DFT results

Task: estimate the r2SCAN+rVV10 result for FrRbTe5 (Cm).
Answer: mean Bader basin volume (Fr) 42.1 Å³, mean Bader basin volume (Rb) 30.7 Å³ and mean Bader basin volume (Te) 42.9 Å³

Task: estimate the DFT-r2SCAN result for Ni2Pd6Ag (P-6m2).
Answer: mean Bader basin volume (Ni) 11.2 Å³, mean Bader basin volume (Pd) 15.7 Å³ and mean Bader basin volume (Ag) 15.2 Å³

Task: estimate the DFT-r2SCAN result for Sc4NTe3 (Cmmm).
Answer: mean Bader basin volume (Sc) 11.9 Å³, mean Bader basin volume (N) 18.3 Å³ and mean Bader basin volume (Te) 36.2 Å³

Q: What does DFT-r2SCAN give for monoclinic GaPtCa₄ (C2/c, No. 15)?
A: The mean Bader basin volume (Ca) is 18.6 Å³, the mean Bader basin volume (Pt) is 43.4 Å³ and the mean Bader basin volume (Ga) is 60.3 Å³.

Task: estimate the r2SCAN+rVV10 result for monoclinic SnCeNa₂Cl₈ (P2/m, No. 10).
Answer: mean Bader basin volume (Na) 9.2 Å³, mean Bader basin volume (Ce) 19.6 Å³, mean Bader basin volume (Sn) 18.0 Å³ and mean Bader basin volume (Cl) 33.9 Å³

Task: estimate the DFT-r2SCAN result for MnCuZn4 (P4/mmm).
Answer: mean Bader basin volume (Mn) 13.1 Å³, mean Bader basin volume (Cu) 12.7 Å³ and mean Bader basin volume (Zn) 13.9 Å³

Task: estimate the r2SCAN+rVV10 result for Cs2US2F2 (C2/m).
Answer: mean Bader basin volume (Cs) 36.2 Å³, mean Bader basin volume (U) 19.0 Å³, mean Bader basin volume (S) 35.5 Å³ and mean Bader basin volume (F) 16.1 Å³

Task: estimate the r2SCAN+rVV10 result for triclinic CuC₃N₃H₄Br (P1̄, No. 2).
Answer: mean Bader basin volume (Cu) 14.3 Å³, mean Bader basin volume (C) 8.4 Å³, mean Bader basin volume (N) 11.7 Å³, mean Bader basin volume (H) 5.8 Å³ and mean Bader basin volume (Br) 37.6 Å³

Q: What does r2SCAN+rVV10 give for Cs2KScAt6 (Fm-3m)?
A: The mean Bader basin volume (Cs) is 47.1 Å³, the mean Bader basin volume (K) is 20.2 Å³, the mean Bader basin volume (Sc) is 11.8 Å³ and the mean Bader basin volume (At) is 61.1 Å³.

Task: estimate the DFT-r2SCAN result for Ca2Te2O7 (Cm).
Answer: mean Bader basin volume (Ca) 12.3 Å³, mean Bader basin volume (Te) 14.7 Å³ and mean Bader basin volume (O) 15.1 Å³

Q: What does DFT-r2SCAN give for La8In3 (C2/m)?
A: The mean Bader basin volume (La) is 30.2 Å³ and the mean Bader basin volume (In) is 38.9 Å³.

Q: What does r2SCAN+rVV10 give for monoclinic In₂Cs₃P₃ (P2₁/m, No. 11)?
A: The mean Bader basin volume (Cs) is 38.1 Å³, the mean Bader basin volume (In) is 20.9 Å³ and the mean Bader basin volume (P) is 35.9 Å³.

Task: estimate the DFT-r2SCAN result for monoclinic RhYSr₂O₆ (P2₁/c, No. 14).
Answer: mean Bader basin volume (Sr) 16.5 Å³, mean Bader basin volume (Y) 11.8 Å³, mean Bader basin volume (Rh) 10.0 Å³ and mean Bader basin volume (O) 13.6 Å³

Task: estimate the r2SCAN+rVV10 result for hexagonal SrSb (P6̄2m, No. 189).
Answer: mean Bader basin volume (Sr) 22.1 Å³ and mean Bader basin volume (Sb) 52.0 Å³

Task: estimate the DFT-r2SCAN result for hexagonal InRhDy (P6̄2m, No. 189).
Answer: mean Bader basin volume (Dy) 16.9 Å³, mean Bader basin volume (Rh) 24.4 Å³ and mean Bader basin volume (In) 21.5 Å³

Q: What does DFT-r2SCAN give for orthorhombic Al₃GaTi₂ (Cmmm, No. 65)?
A: The mean Bader basin volume (Ti) is 12.1 Å³, the mean Bader basin volume (Ga) is 20.2 Å³ and the mean Bader basin volume (Al) is 16.5 Å³.

Q: What does r2SCAN+rVV10 give for monoclinic Bi₃PdMg₆ (P2₁/m, No. 11)?
A: The mean Bader basin volume (Mg) is 8.7 Å³, the mean Bader basin volume (Pd) is 52.6 Å³ and the mean Bader basin volume (Bi) is 50.7 Å³.

Q: What does DFT-r2SCAN give for orthorhombic PdRh₂Hf₃ (Cmmm, No. 65)?
A: The mean Bader basin volume (Hf) is 13.6 Å³, the mean Bader basin volume (Rh) is 21.6 Å³ and the mean Bader basin volume (Pd) is 21.0 Å³.

Q: What does r2SCAN+rVV10 give for monoclinic Cs₅S₂F (C2/c, No. 15)?
A: The mean Bader basin volume (Cs) is 37.8 Å³, the mean Bader basin volume (S) is 42.9 Å³ and the mean Bader basin volume (F) is 16.8 Å³.

Task: estimate the DFT-r2SCAN result for Mo2Rh5Ir (Amm2).
Answer: mean Bader basin volume (Mo) 12.4 Å³, mean Bader basin volume (Rh) 14.3 Å³ and mean Bader basin volume (Ir) 16.2 Å³

Q: What does DFT-r2SCAN give for monoclinic Pt₄Rh₂Sb (C2/m, No. 12)?
A: The mean Bader basin volume (Rh) is 14.5 Å³, the mean Bader basin volume (Pt) is 16.1 Å³ and the mean Bader basin volume (Sb) is 14.9 Å³.

Task: estimate the DFT-r2SCAN result for tetragonal SnRh₂SrAs (P4/nmm, No. 129).
Answer: mean Bader basin volume (Sr) 17.7 Å³, mean Bader basin volume (Rh) 21.1 Å³, mean Bader basin volume (Sn) 20.9 Å³ and mean Bader basin volume (As) 19.6 Å³

Task: estimate the r2SCAN+rVV10 result for monoclinic PtSr₂Br₈ (C2/m, No. 12).
Answer: mean Bader basin volume (Sr) 20.1 Å³, mean Bader basin volume (Pt) 16.0 Å³ and mean Bader basin volume (Br) 36.7 Å³

Q: What does DFT-r2SCAN give for monoclinic Al₃Ga₅ (C2/m, No. 12)?
A: The mean Bader basin volume (Ga) is 18.5 Å³ and the mean Bader basin volume (Al) is 14.1 Å³.

Task: estimate the DFT-r2SCAN result for hexagonal InZnSr (P6̄m2, No. 187).
Answer: mean Bader basin volume (Sr) 20.6 Å³, mean Bader basin volume (Zn) 26.7 Å³ and mean Bader basin volume (In) 34.9 Å³

Q: What does r2SCAN+rVV10 give for monoclinic La₆Ge₃I₅ (C2/m, No. 12)?
A: The mean Bader basin volume (La) is 24.6 Å³, the mean Bader basin volume (Ge) is 37.9 Å³ and the mean Bader basin volume (I) is 48.7 Å³.

Task: estimate the r2SCAN+rVV10 result for tetragonal Mg₂Cs₃Br₅Cl₂ (I4/mmm, No. 139).
Answer: mean Bader basin volume (Cs) 37.7 Å³, mean Bader basin volume (Mg) 5.9 Å³, mean Bader basin volume (Br) 36.0 Å³ and mean Bader basin volume (Cl) 37.3 Å³

Task: estimate the DFT-r2SCAN result for monoclinic AlGe (Cm, No. 8).
Answer: mean Bader basin volume (Al) 9.5 Å³ and mean Bader basin volume (Ge) 30.8 Å³

Q: What does DFT-r2SCAN give for hexagonal SnAl₅Ca₃Ba₂ (P6̄m2, No. 187)?
A: The mean Bader basin volume (Ba) is 30.4 Å³, the mean Bader basin volume (Ca) is 16.3 Å³, the mean Bader basin volume (Al) is 28.0 Å³ and the mean Bader basin volume (Sn) is 58.6 Å³.

Q: What does DFT-r2SCAN give for orthorhombic Ni₂Mg₃Sc₂ (Cmmm, No. 65)?
A: The mean Bader basin volume (Sc) is 12.3 Å³, the mean Bader basin volume (Mg) is 20.5 Å³ and the mean Bader basin volume (Ni) is 23.9 Å³.

Q: What does DFT-r2SCAN give for Sc2IrSi2 (P4/mbm)?
A: The mean Bader basin volume (Sc) is 10.9 Å³, the mean Bader basin volume (Ir) is 25.8 Å³ and the mean Bader basin volume (Si) is 17.5 Å³.

Q: What does DFT-r2SCAN give for tetragonal Ga₃Nd₅ (I4/mcm, No. 140)?
A: The mean Bader basin volume (Nd) is 26.0 Å³ and the mean Bader basin volume (Ga) is 32.1 Å³.